Calculated properties

* rhombohedral Pb$_4$SnS$_4$Se [R3m]: SevenNet-l3i5 (machine-learned potential) E$_f$ -0.52 eV/atom